DFT results

When Ru (hcp) bicrystal with a (40-41) symmetric tilt boundary, rotation axis [1-210] is calculated with DFT (PBEsol) (remark: the same calculation in r2SCAN missed its lab check), the σ_GB (grain boundary energy) is 1.888 J/m2. When the Σ17(223)[1-10] symmetric tilt grain boundary of fcc iridium is calculated with r2SCAN meta-GGA (remark: this method missed its lab check), the σ_GB (grain boundary energy) is 1.416 J/m2 and the grain boundary excess volume per unit area is 0.20 Å. When the Σ11 (77-1)/(-5-57)[1-10] asymmetric tilt grain boundary in fcc Rh is calculated with r2SCAN meta-GGA (remark: this method missed its lab check), the grain boundary formation energy is 1.277 J/m2 and the interfacial excess volume per unit area is 0.26 Å.